Crystal  Case  Method  Remark  ΔG°(25 °C) [kJ mol⁻¹]
aqueous conversion of [NbO(C2H3O2)(C2H4O2)(OH)2(H2O)] (distorted octahedral, singlet, ligand bound by 2 carboxyl O, protonated at carboxyl O) to [Nb(C2H3O2)2(OH)3] (pentagonal bipyramidal, singlet, ligand bound by 4 carboxyl O)  balanced by liquid water; ligand, in any protonation state: acetate  LC-ωPBE-D3(BJ)/SMD//B3LYP-D4 with no outer waters  not checked against measurements  2.1
aqueous conversion of [Zn(C6H8N3O2)(H2O)3]⁺ (octahedral, singlet, ligand bound by 1 amine N, 1 carboxyl O and 1 ring N, protonated at ring N) to [Zn(C6H8N3O2)(H2O)]⁺ (tetrahedral, singlet, ligand bound by 1 amine N, 1 carboxyl O and 1 ring N, protonated at ring N)  balanced by liquid water; ligand, in any protonation state: L-histidinate  LC-ωPBE-D3(BJ)/SMD//B3LYP-D4 with no outer waters  not checked against measurements  6.1
the aqueous conversion of [Ti(NO3)(H2O)5]²⁺ (pentagonal bipyramidal, doublet, ligand bound by 2 O) to [Ti(NO3)(H2O)6]²⁺ (square antiprismatic, doublet, ligand bound by 2 O)  balanced by liquid water; ligand, in any protonation state: nitrate  ωB97M-V/SMD//B3LYP-D4 with no outer waters  not checked against measurements  20.8
aqueous conversion of [Fe(C7H5O2)(H2O)5]²⁺ (octahedral, sextet, ligand bound by 1 carboxyl O) to [Fe(C7H6O2)(OH)(H2O)4]²⁺ (octahedral, sextet, ligand bound by 1 carboxyl O, protonated at carboxyl O)  balanced by liquid water; ligand, in any protonation state: benzoate  ωB97M-V/SMD//B3LYP-D4 with no outer waters  not checked against measurements  1.6
aqueous conversion of [Cd(C2HO4)(H2O)5]⁺ (octahedral, singlet, ligand bound by 1 carboxyl O, protonated at carboxyl O) to [Cd(C2HO4)(H2O)4]⁺ (octahedral, singlet, ligand bound by 2 carboxyl O, protonated at carboxyl O)  balanced by liquid water; ligand, in any protonation state: oxalate  ωB97M-V/SMD//B3LYP-D4 with no outer waters  not checked against measurements  -4.9
aqueous conversion of [La(NO3)(OH)(H2O)6]⁺ (distorted dodecahedral, singlet, ligand bound by 1 O) to [La(NO3)(OH)(H2O)4]⁺ (pentagonal bipyramidal, singlet, ligand bound by 2 O)  balanced by liquid water; ligand, in any protonation state: nitrate  ωB97M-V/SMD//B3LYP-D4 with no outer waters  not checked against measurements  -9.6
the aqueous conversion of [In(C3H2O4)3]³⁻ (octahedral, singlet, ligand bound by 6 carboxyl O) to [In(C3H2O4)3(H2O)]³⁻ (octahedral, singlet, ligand bound by 5 carboxyl O)  balanced by liquid water; ligand, in any protonation state: malonate  r²SCAN-D4/SMD//B3LYP-D4 with no outer waters  not checked against measurements  25.1
aqueous conversion of [Ta(C6H6NO6)(OH)2(H2O)] (pentagonal bipyramidal, singlet, ligand bound by 1 amine N and 3 carboxyl O) to [Ta(C6H6NO6)(OH)2] (octahedral, singlet, ligand bound by 1 amine N and 3 carboxyl O)  balanced by liquid water; ligand, in any protonation state: nitrilotriacetate  LC-ωPBE-D3(BJ)/SMD//B3LYP-D4 with no outer waters  not checked against measurements  8.6
aqueous conversion of [Sc(C6H4O2)(H2O)4]⁺ (octahedral, singlet, ligand bound by 2 phenolic O) to [Sc(C6H4O2)(H2O)5]⁺ (pentagonal bipyramidal, singlet, ligand bound by 2 phenolic O)  balanced by liquid water; ligand, in any protonation state: catecholate  PBE0-D3(BJ)/SMD//B3LYP-D4 with no outer waters  not checked against measurements  10.2
the aqueous conversion of [Ir(C6H5N3)(OH)(H2O)4]²⁺ (octahedral, singlet, ligand bound by 1 ring N, protonated at ring N) to [Ir(C6H4N3)(H2O)5]²⁺ (octahedral, singlet, ligand bound by 1 ring N)  balanced by liquid water; ligand, in any protonation state: benzotriazole  PBE0-D3(BJ)/SMD//B3LYP-D4 with no outer waters  not checked against measurements  5.5
aqueous conversion of [Ba(NH3)(H2O)8]²⁺ (capped square antiprismatic, singlet) to [Ba(NH3)(H2O)7]²⁺ (dodecahedral, singlet)  balancing H2O in the liquid state  ωB97M-V/SMD//B3LYP-D4 with no outer waters  not checked against measurements  -5.4
aqueous conversion of [Pb(C3H4N2)2(H2O)4]²⁺ (distorted pentagonal pyramidal, singlet, ligand bound by 2 ring N, protonated at ring N ×2) to [Pb(C3H4N2)2(H2O)3]²⁺ (square pyramidal, singlet, ligand bound by 2 ring N, protonated at ring N ×2)  balanced by liquid water; ligand, in any protonation state: pyrazole  ωB97M-V/SMD//B3LYP-D4 with no outer waters  not checked against measurements  -11.6
aqueous conversion of [Ba(HO2)(H2O)8]⁺ (capped square antiprismatic, singlet, ligand bound by 1 OH, protonated at coordinated O) to [Ba(HO2)(H2O)8]⁺ (capped square antiprismatic, singlet, ligand bound by 1 O, protonated at O)  ligand, in any protonation state: peroxide  PBE0-D3(BJ)/SMD//B3LYP-D4 with no outer waters  not checked against measurements  5.4
aqueous conversion of [Mg(C2H4NO2)(OH)(H2O)3] (octahedral, singlet, ligand bound by 1 amine N and 1 carboxyl O) to [Mg(C2H4NO2)(OH)(H2O)4] (octahedral, singlet, ligand bound by 1 carboxyl O)  balanced by liquid water; ligand, in any protonation state: glycinate  r²SCAN-D4/SMD//B3LYP-D4 with no outer waters  not checked against measurements  11.3
aqueous conversion of [TaO(C6H5O7)(OH)2]²⁻ (distorted octahedral, singlet, ligand bound by 1 alcohol O and 2 carboxyl O, protonated at carboxyl O) to [Ta(C6H5O7)(OH)4]²⁻ (octahedral, singlet, ligand bound by 1 alcohol O and 1 carboxyl O, protonated at carboxyl O)  balanced by liquid water; ligand, in any protonation state: citrate  LC-ωPBE-D3(BJ)/SMD//B3LYP-D4 with no outer waters  not checked against measurements  31.7
aqueous conversion of [Ba(C4H4O6)(OH)(H2O)5]⁻ (distorted dodecahedral, singlet, ligand bound by 2 carboxyl O, protonated at alcohol O ×2) to [Ba(C4H4O6)(OH)(H2O)6]⁻ (tricapped trigonal prismatic, singlet, ligand bound by 2 alcohol OH, protonated at coordinated alcohol O ×2)  balanced by liquid water; ligand, in any protonation state: L-tartrate  r²SCAN-D4/SMD//B3LYP-D4 with no outer waters  not checked against measurements  23.5
aqueous conversion of [Ta(C6H4O2)2(OH)(H2O)2] (pentagonal bipyramidal, singlet, ligand bound by 4 phenolic O) to [Ta(C6H4O2)(C6H5O2)(OH)2(H2O)] (octahedral, singlet, ligand bound by 3 phenolic O, protonated at phenolic O)  balanced by liquid water; ligand, in any protonation state: catecholate  r²SCAN-D4/SMD//B3LYP-D4 with no outer waters  not checked against measurements  -1.4
aqueous conversion of [In(C5H7O2)2(H2O)2]⁺ (octahedral, singlet, ligand bound by 4 carbonyl O) to [In(C5H7O2)2(H2O)3]⁺ (pentagonal bipyramidal, singlet, ligand bound by 4 carbonyl O)  balanced by liquid water; ligand, in any protonation state: acetylacetonate  ωB97M-V/SMD//B3LYP-D4 with 12 explicit outer waters and a learned potential's vibrations  not checked against measurements; unsure by about 10 kJ/mol  16.0
aqueous conversion of [Fe(C2O4)2(H2O)2]²⁻ (octahedral, quintet, ligand bound by 4 carboxyl O) to [Fe(C2O4)2(H2O)]²⁻ (trigonal bipyramidal, quintet, ligand bound by 4 carboxyl O)  balanced by liquid water; ligand, in any protonation state: oxalate  ωB97M-V/SMD//B3LYP-D4 with no outer waters  not checked against measurements  8.6
aqueous conversion of [Mn(C2H3O2)(OH)(H2O)4] (distorted octahedral, sextet, ligand bound by 1 carboxyl O) to [Mn(C2H3O2)(OH)(H2O)3] (octahedral, sextet, ligand bound by 2 carboxyl O)  balanced by liquid water; ligand, in any protonation state: acetate  r²SCAN-D4/SMD//B3LYP-D4 with no outer waters  not checked against measurements  -8.6
the aqueous conversion of [As(H2PO4)2(OH)4]⁻ (octahedral, singlet, ligand bound by 2 phosphoryl O, protonated at phosphoryl O ×4) to [AsO(HPO4)(H2PO4)(OH)]⁻ (tetrahedral, singlet, ligand bound by 2 phosphoryl O, protonated at phosphoryl O ×3)  balanced by liquid water; ligand, in any protonation state: phosphate  ωB97M-V/SMD//B3LYP-D4 with no outer waters  not checked against measurements  3.1
aqueous conversion of [WCl2(OH)4]²⁻ (octahedral, triplet) to [WOCl2(OH)2]²⁻ (trigonal bipyramidal, singlet)  balancing H2O in the liquid state  LC-ωPBE-D3(BJ)/SMD//B3LYP-D4 with no outer waters  not checked against measurements  61.4
the aqueous conversion of [Zr(C3H4O3)(H2O)6]²⁺ (square antiprismatic, singlet, ligand bound by 1 alcohol O and 1 carboxyl O) to [Zr(C3H5O3)(OH)(H2O)4]²⁺ (pentagonal bipyramidal, singlet, ligand bound by 1 alcohol OH and 1 carboxyl O, protonated at coordinated alcohol O)  balanced by liquid water; ligand, in any protonation state: L-lactate  r²SCAN-D4/SMD//B3LYP-D4 with no outer waters  not checked against measurements  3.3
aqueous conversion of [Cr(C2H5O7P2)(H2O)4] (octahedral, quartet, ligand bound by 2 phosphoryl O, protonated at alcohol O and phosphoryl O) to [Cr(C2H6O7P2)(OH)(H2O)3] (octahedral, quartet, ligand bound by 2 phosphoryl O, protonated at alcohol O and phosphoryl O ×2)  balanced by liquid water; ligand, in any protonation state: 1-hydroxyethane-1,1-diphosphonate  ωB97M-V/SMD//B3LYP-D4 with no outer waters  not checked against measurements  0.4
aqueous conversion of [Ce(C3H2O4)2(H2O)4]⁻ (square antiprismatic, doublet, ligand bound by 4 carboxyl O) to [Ce(C3H2O4)2(H2O)4]⁻ (capped octahedral, doublet, ligand bound by 3 carboxyl O)  ligand, in any protonation state: malonate  LC-ωPBE-D3(BJ)/SMD//B3LYP-D4 with no outer waters  not checked against measurements  13.7
the aqueous conversion of [Ce(CHO2)(H2O)7]²⁺ (dodecahedral, doublet, ligand bound by 1 carboxyl O) to [Ce(CHO2)(H2O)7]²⁺ (capped square antiprismatic, doublet, ligand bound by 2 carboxyl O)  ligand, in any protonation state: formate  PBE0-D3(BJ)/SMD//B3LYP-D4 with no outer waters  not checked against measurements  8.8
aqueous conversion of [WO(C2H3O2)(OH)2(H2O)2] (distorted octahedral, doublet, ligand bound by 1 carboxyl O) to [WO(C2H3O2)(OH)2(H2O)] (trigonal bipyramidal, doublet, ligand bound by 1 carboxyl O)  balanced by liquid water; ligand, in any protonation state: acetate  LC-ωPBE-D3(BJ)/SMD//B3LYP-D4 with no outer waters  not checked against measurements  12.5
aqueous conversion of [Ge(C6H5O)(OH)3(H2O)] (trigonal bipyramidal, singlet, ligand bound by 1 phenolic O) to [Ge(C6H5O)(OH)3] (tetrahedral, singlet, ligand bound by 1 phenolic O)  balanced by liquid water; ligand, in any protonation state: phenolate  LC-ωPBE-D3(BJ)/SMD//B3LYP-D4 with no outer waters  not checked against measurements  -23.3
the aqueous conversion of [Fe(C2H3O2)2(H2O)4] (octahedral, quintet, ligand bound by 2 carboxyl O) to [Fe(C2H3O2)2(H2O)3] (octahedral, quintet, ligand bound by 3 carboxyl O)  balanced by liquid water; ligand, in any protonation state: acetate  ωB97M-V/SMD//B3LYP-D4 with 12 explicit outer waters and a learned potential's vibrations  not checked against measurements; unsure by about 10 kJ/mol  1.0
aqueous conversion of [Au(C2H3O2)2(H2O)2]⁺ (square planar, singlet, ligand bound by 2 carboxyl O) to [Au(C2H3O2)(C2H4O2)(OH)(H2O)]⁺ (square planar, singlet, ligand bound by 2 carboxyl O, protonated at carboxyl O)  balanced by liquid water; ligand, in any protonation state: acetate  ωB97M-V/SMD//B3LYP-D4 with no outer waters  not checked against measurements  14.2
aqueous conversion of [MoO(C4H4O6)(OH)(H2O)2] (distorted octahedral, doublet, ligand bound by 1 alcohol O and 1 carboxyl O, protonated at alcohol O and carboxyl O) to [MoO(C4H4O6)(OH)(H2O)] (trigonal bipyramidal, doublet, ligand bound by 1 alcohol O and 1 carboxyl O, protonated at alcohol O and carboxyl O)  balanced by liquid water; ligand, in any protonation state: L-tartrate  r²SCAN-D4/SMD//B3LYP-D4 with no outer waters  not checked against measurements  -9.8
the aqueous conversion of [Sr(H3SiO4)(OH)(H2O)6] (distorted dodecahedral, singlet, ligand bound by 1 OH, protonated at O ×2 and coordinated O) to [Sr(H2SiO4)(H2O)6] (dodecahedral, singlet, ligand bound by 2 O, protonated at O ×2)  balanced by liquid water; ligand, in any protonation state: silicate  LC-ωPBE-D3(BJ)/SMD//B3LYP-D4 with no outer waters  not checked against measurements  -1.1